Calculated properties

PBEsol + Boltzmann transport with a constant relaxation time run on CuNbTe2 (space group P2_1/m), r²SCAN meta-GGA geometry, axes labelled c, a, b from longest to shortest (remark: the same calculation in r2SCAN missed its lab check on Hall coefficients for a constant mean free path; so anisotropic that a polycrystal's value can lie far from the mean) finished: directional mean of the ordinary Hall coefficient for ωcτ ≪ 1 at 295 K (RH < 0 for electrons) = 0.227 ×10⁻¹⁰ m³/C
PBEsol ΔSCF on r²SCAN+rVV10 geometries run on clean Mo(110), C atom (in C8H10O2Ru; bonded to 2 H, C and Ru; one of 2 alike) of reacted tricarbonyl(2,3-dimethylbutadiene)ruthenium (split into C8H10O2Ru (on Mo) and CO (on Mo)), at a coverage of 0.89/nm² (remark: its lab check passed, but had no case like this; other products may be lower) finished: C 1s XPS peak position on a Fermi-referenced binding-energy scale calibrated with one measured line = 283.78 eV
harmonic transition-state theory on optB88-vdW//rev-vdW-DF2 run on reaction Cu(hfac)(cod)* + H* → Cu(cod)* + Hhfac* on Al-terminated θ-CuAl2(001), Hhfac: hexafluoroacetylacetone (enol), cod: 1,5-cyclooctadiene, hfac: hexafluoroacetylacetonate (remark: the same calculation in rev-vdW-DF2 missed its lab check on barriers; the barrier may be far too high, as the path may not begin at the reactant's lowest pose; only an estimate, as no saddle converged) finished: base-10 logarithm of the per-site reverse rate constant in s⁻¹ at 300 °C and unit coverages = 1.4
r²SCAN+rVV10 run on Ce-substituted anatase TiO2 (3 Ce on Ti sites per 8 formula units), one quasirandom arrangement, vanishing stress tensor, sp. gr. P1, ideal anatase crystal axes labeled so that a ≤ b (remark: not checked against measurements; the anatase cell is probably only metastable; the anatase cell is partly reconstructed; functionals give different forms of the anatase cell; the relaxation didn't fully converge) finished: cell parameter a = 3.534 angstrom, b lattice parameter = 3.804 angstrom, c = 11.032 angstrom, formula-unit volume = 36.38 Å³, max(abs(α − 90°), abs(β − 90°), abs(γ − 90°)) = 9.1 °
ωB97X-D3(BJ) run on gaseous ScCp2⁻, triplet, anion of: bis(cyclopentadienyl)scandium (remark: a ground state's spin is unsure; more diffuse functions might bind the anion more; the ion is at best metastable) finished: stockholder (Hirshfeld) charge on Sc = -0.07 e, net Hirshfeld charge per cyclopentadienyl (Cp) ligand = -0.46 e, integrated spin density on the Sc atom (Hirshfeld partitioning) = 1.44, Hirshfeld spin population on each cyclopentadienyl ligand = 0.28
r²SCAN+rVV10 run on amorphous-phase LaAlO3, reaction La-O + HF → La-F + H-O of one molecule with one La-O bond, at one 2.5 Å bond picked as typical, with the attacked La bonded to 8 O, and the leaving O to 1 Al and 3 La at angles of 92°, 98° and 104° to the bond, before the molecule comes (remark: a learned potential made the glass) finished: attacked-La Bader charge = 2.16 e, Bader charge q(O) of the leaving atom = -1.51 e
harmonic transition-state theory on rev-vdW-DF2 run on reaction Ni(CH2CHCH2)2(a) → Ni(CH2CHCH2)(CH2CHCH)(a) + H(a) on δ-Ni2Si(100), Ni termination, b < a < c axis convention (remark: this method missed its lab check on barriers) finished: log₁₀ of the forward rate constant kf (s⁻¹) at 200 °C = 8.1, log₁₀ of the forward rate constant kf (s⁻¹) at 300 °C = 9.0, log₁₀ of the forward rate constant kf (s⁻¹) at 400 °C = 9.6, base-10 logarithm of the per-site reverse rate constant in s⁻¹ at 300 °C and unit coverages = 8.6, log10 of the reaction probability per gas-surface collision at 300 °C = 0.0
r²SCAN + transition-state theory with r²SCAN vibrations run on the Ta vacancy on Si/Ta-terminated CuAl2-type Ta2Si(110), ideal cut, lowest-energy termination (remark: this method missed its lab check on pure metals' adatoms; a lower path may exist; this ideal face wouldn't be stable in equilibrium) finished: log10 of the surface-defect hopping diffusivity in cm²/s at 300 °C, transverse to [001] = -45.7
scalar-relativistic LDA run on an isolated pair of neutral Zn and Sr atoms, lowest electronic state found, relative to the separate atoms (remark: not checked against measurements) finished: energy relative to the separated atoms at R = 2 Å = 4.028 eV, energy relative to the separated atoms at R = 2.2 Å = 2.345 eV, energy relative to the separated atoms at R = 2.4 Å = 1.395 eV, energy relative to the separated atoms at R = 2.6 Å = 0.637 eV, energy relative to the separated atoms at R = 2.8 Å = 0.194 eV, energy relative to the separated atoms at R = 3 Å = -0.049 eV
rev-vdW-DF2 run on the reaction Ru(C2H5)Cp(CO)2* → Ru(C2H5)Cp(CO)* + CO* on Ru(10-11) (remark: this method missed its lab check; the saddle is mainly another motion than the bond's breaking) finished: activation energy (Ea) relative to the adsorbed reactant state = 0.17 eV, ETS relative to the gas-phase reactant = -3.19 eV
HSE06 on r²SCAN geometries run on a-In–Ga–Zn–O with cation ratio In:Ga:Zn = 1:4:1, O atom (bonded to 1 In and 3 Ga at 1.87 to 2.34 Å), defect-free, melt-quenched sample 1 (remark: such values missed their lab check; a learned potential made the glass) finished: ¹⁷O quadrupolar coupling constant C_Q = 3.69 MHz
r²SCAN ΔSCF on r²SCAN+rVV10 geometries run on bare Si(100), with buckled dimers (p(2×2)), Cl atom (in BCl2; bonded to B; one of 2 alike) of reacted BCl3 (split into BCl2 (on Si) and Cl (on Si)), coverage 0.85 per nm² (remark: its lab check passed, but had no case like this; other products may be lower) finished: binding energy Eb of the chlorine 2p3/2 level with respect to the vacuum level of the surface without adsorbates (calibrated to one measured line) = 205.02 eV
r²SCAN run on face-centered cubic Ir, substitutional lithium (remark: the same calculation in PBEsol missed its lab check) finished: isotropic elastic dipole (positive for lattice expansion) = -6.2 eV
r²SCAN+rVV10 run on wurtzite BaO, SG P63/mmc, σij = 0 (remark: not checked against measurements; the wurtzite cell's phonons weren't tested) finished: mean Ba–X distance (X = bonded atom) = 2.662 angstrom, effective coordination number of Ba = 4.8
r²SCAN run on wurtzite AlN with Sc on 33.3% of the cation sites, (0001) film at 0% biaxial strain, one quasi-random Al32Sc16N48 cell (remark: the same calculation in HSE06 missed its lab check) finished: computed band gap (counting any defect levels) = 3.75 eV
rev-vdW-DF2 run on CH3C adsorbate layer on the Si termination of hexagonal MoSi2(10-11), supercell area of 1.07 nm² (remark: the surface itself rearranges) finished: surface work function at 7.5 adsorbates/nm² = 3.86 eV, Δq_Bader per adsorbate (mean, negative for electron gain) at 7.5 nm⁻² = -1.78 e, surface work function at 8.4 adsorbates/nm² = 3.87 eV, Δq_Bader per adsorbate (mean, negative for electron gain) at 8.4 nm⁻² = -1.73 e, surface work function at 9.4 adsorbates/nm² = 3.79 eV, Δq_Bader per adsorbate (mean, negative for electron gain) at 9.4 nm⁻² = -1.69 e
scalar-relativistic r²SCAN run on single gas-phase pair of neutral V and Xe atoms, lowest-lying state found, unrestricted orbitals finished: mean-square total spin ⟨S²⟩ at a distance of 1.3 Å = 8.77, mean-square total spin ⟨S²⟩ at a distance of 1.4 Å = 8.78, mean-square total spin ⟨S²⟩ at a distance of 1.5 Å = 8.78, mean-square total spin ⟨S²⟩ at a distance of 1.6 Å = 8.77, mean-square total spin ⟨S²⟩ at a distance of 1.8 Å = 8.76, mean-square total spin ⟨S²⟩ at a distance of 2 Å = 8.76
PBEsol on r²SCAN+rVV10 geometries run on a shorted capacitor of wurtzite Al0.75Sc0.25N (0001) between Zr-ended ZrB2(0001) electrodes, 8 cation planes thick, ordered alloy with zigzag chains of the rarer cation, AlB2-type ZrB2 strained to fit the film, abrupt single-domain model (remark: the same calculation in r2SCAN+rVV10 missed its lab check; carriers spilled into the film in r2SCAN+rVV10, so barriers and fields reflect a pinned band edge, not the interface; includes any change in the interface's bonding) finished: change in electron barrier height on polarisation reversal (pointing away from the electrode minus towards it) = -1.76 eV
r²SCAN-D4//ωB97X-D3(BJ) run on gas-phase electron-impact dissociative ionization e + CuF(OH) → Cu(OH)⁺ + F + 2e (remark: not checked against measurements) finished: reaction threshold energy from thermochemistry at 0 K = 13.48 eV
rev-vdW-DF2 run on 5-layer stack of MoS2 in AbA BcB CbC BaB AcA stacking, atomic planes listed from the bottom, A/B/C for anions and a/b/c for cations (remark: not checked against measurements) finished: interlayer distance between the facing atomic planes of layers 1 and 2 from the bottom = 3.018 angstrom, interlayer distance between the facing atomic planes of layers 2 and 3 from the bottom = 3.041 angstrom, interlayer distance between the facing atomic planes of layers 3 and 4 from the bottom = 3.018 angstrom, interlayer distance between the facing atomic planes of layers 4 and 5 from the bottom = 3.018 angstrom
HSE06-D3(BJ)//r²SCAN+rVV10 run on bare a-HfO2 slab, reaction Hf* + 2 BBr3(g) → [2 B in Hf's place, with 2 Br adsorbed]* + HfBr4(g) at a top Hf atom (originally bonded to 5 O), 1.19 nm² supercell (remark: not checked against measurements; one patch of a glass that a learned potential made; the new atom lies far from the old one's site) finished: conversion reaction energy = -5.05 eV
HSE06 run on InGaZnO4 (space group P2/m), Li on Zn's site next to a vacancy of O, Ga and Zn ordered in rows, charge 0, spin 1/2, on the O site with 3 In and 1 Zn at a mean 2.12 Å, about Cs symmetry, nucleus: Zn with 4 O at 1.97 to 2.03 Å, 4.85 Å from the atom with the most spin (remark: this charge is never the stable one; the isotropic part lacks core polarization) finished: ⁶⁷Zn isotropic hyperfine interaction A_iso = 9.74 MHz, ⁶⁷Zn anisotropic hyperfine constant b (A∥ = a + 2b) = 0.36 MHz
r²SCAN+rVV10 run on SiMe3(NH2) adsorbed on hydroxylated α-Al2O3(0001), with 15.3 bridging OH per nm², 0.73 intact molecules per nm² finished: shortest H-bond distance r(H···O), adsorbate N-H donor = 1.90 angstrom, largest adsorption-induced change in N-H bond length = 0.016 angstrom, largest adsorption-induced change in Si-N bond length = 0.012 angstrom
r²SCAN run on Ta50Si20N30, amorphous phase, spin polarization not included (remark: not checked against measurements; a learned potential made the glass; rough, from one cell) finished: bulk modulus = 220 GPa
rev-vdW-DF2 on r²SCAN+rVV10 geometries run on lone F atom on a single substrate-free layer of pristine 2D h-BN, in its as-landed position finished: total magnetic moment μ_tot (spin contribution) = 1 Bohr magnetons
HISS + transition-state theory with a kT/h prefactor run on dangling bond of C3≡Si• type near the SiO2/4H-SiC(11-20) interface, 0.8 Å into the 4H-SiC from interface 2, total charge 0, reaction: Si-H → H in one of that atom's back bonds (remark: one path at one site in one model; the same calculation in HSE06 missed its lab check) finished: lg(kf/s⁻¹), ZPE-corrected, at 125 °C = -32.9, lg(kf/s⁻¹), ZPE-corrected, at 400 °C = -13.9, decadic logarithm of the ZPVE-corrected rate constant of the reverse reaction in s⁻¹ at 125 °C = 10.8, decadic logarithm of the ZPVE-corrected rate constant of the reverse reaction in s⁻¹ at 400 °C = 11.9
r²SCAN+rVV10 run on (001)-oriented TiO2/SnO2 superlattice in the rutile structure, repeating sequence of 1 then 3 cation planes, unstressed cell (remark: not checked against measurements) finished: total energy referenced to 0.25 rutile-phase TiO2 plus 0.75 rutile-phase SnO2 = 67.0 meV per formula unit
ωB97M-V//ωB97X-D3(BJ) run on gas-phase dissociation AsH2Et⁺ → AsH2 + C2H5⁺ (remark: not checked against measurements) finished: reaction energy for dissociation at 0 K = 1.75 eV
HSE06 on r²SCAN geometries run on amorphous In-Ga oxide (In:Ga = 1:1), Ga atom (neighbours O at 1.83, 1.84, 1.86 and 1.88 Å; nearest metal In at 2.99 Å; 5.71 Å from the defect) at interstitial H (charge 0; as a hydroxyl; nearest metals Ga at 2.4 Å, Ga at 2.6 Å, In at 2.7 Å, In at 2.8 Å and Ga at 2.8 Å) (remark: not checked against measurements; a learned potential made the glass; this method's Ga and In couplings were 30 to 70% too small in two measured radicals; the isotropic part lacks core polarization; this form is never the stable one in HSE06) finished: isotropic hyperfine coupling a_iso of gallium-69 = 43.1 MHz, ⁶⁹Ga principal hyperfine coupling (smallest in magnitude) = 40.6 MHz, principal ⁶⁹Ga hyperfine coupling constant of intermediate magnitude = 40.7 MHz, ⁶⁹Ga hyperfine coupling Azz (largest-magnitude principal value) = 47.9 MHz
rev-vdW-DF2//r²SCAN+rVV10 run on methylated amorphous SiO2 with 2.8 × 10¹⁴ Si-CH3/cm² and 1.4 × 10¹⁴ OH/cm² (SiOCH model), reaction [C5H9O2]* + Ru(EtCp)2 → EtCp* + [C5H9O2]Ru(EtCp) (Ru(EtCp)2 = bis(ethylcyclopentadienyl)ruthenium) at a full inhibitor layer of pivalic acid (bound by tBuCOOH + OH* → C5H9O2* + H2O; 0.7 per nm²), surface cell area 1.45 nm² (remark: not checked against measurements; a higher saddle may lie on the way; from a constrained structure, not a true saddle; one patch of a glass that a learned potential made; the slab may have a lower form) finished: ETS relative to the separated reactants = 3.54 eV, activation barrier from the adsorbed state = 4.22 eV
LDA on r²SCAN+rVV10 geometries run on orthorhombic (Pca2_1) Hf0.5Zr0.5O2(111) ferroelectric capacitor with Ru(0001) electrodes at zero bias, 6 cation planes thick, ordered alloy, hcp Ru strained to fit the film, abrupt single-domain model, polarization counted from cubic fluorite, with 1/2 H added for each outermost cation at its top interface, at the bottom electrode (remark: the same calculation in r2SCAN+rVV10 missed its lab check; includes any change in the interface's bonding) finished: change in electron barrier height on polarisation reversal (pointing away from the electrode minus towards it) = -0.17 eV
rev-vdW-DF2 run on CH2CH2I adsorbed on the W(110) surface (remark: some starts fell apart, so it may be short-lived) finished: net atoms-in-molecules (AIM) charge of the adsorbate = -0.56 e, adsorption-induced work function change at a coverage of one adsorbate per 1.14 nm² = -0.85 eV, top harmonic vibrational frequency of the adsorbed species = 3055 cm-1